DFT results

Within hybrid DFT (HSE06), Cs2InCl5 (P4/mmm) is found to have a theoretical Eg of 4.41 eV.
MnTeS2 (R-3m) was studied in hybrid DFT (HSE06), where its N(E) within ~0.2 eV of EF equals 0.419 states/eV per atom, its spin polarization near EF equals 45.18 % and its maximum site-projected spin moment equals 3.805 μ_B.
Within DFT (r2SCAN), Zn2InSb2 (P-3m1) is found to have a mean atomic volume of 25.0 Å^3/atom.
Li4ZrS4 (I-42m) was studied in WC, where its orientationally averaged effective hole mass (harmonic average) equals 1.484 m0, its G_Hill equals 11.88 GPa, its Young's modulus E in the Hill approximation equals 30.60 GPa, its single-crystal elastic constant C11 equals 58.06 GPa and its single-crystal elastic constant C12 equals 12.86 GPa.
ordered Hg0.5Cd0.5Se0.5Te0.5 (R3m) (in the HgZnSeTe lattice) was studied in HSEsol, where its theoretical direct gap Eg,dir equals 0.170 eV.
Within DFT (LDA), HgBiP (R3m) is found to have a frequency of the lowest Γ-point optical mode (negative values denote imaginary frequencies) of 39.64 cm-1.
Within r2SCAN+rVV10, PbSi4C (P3m1) is found to have a mass density of 4.952 g/cm³, a mean nearest-neighbour distance of 2.200 angstrom, an a-axis length of 3.432 angstrom, a cell parameter along the c axis of 21.80 angstrom and a mean radius of the first coordination shell around the lead site of 2.595 angstrom.
ordered SnS0.2Te0.8 (R-3m) was studied in TASK, where its theoretical Eg equals 0.35 eV.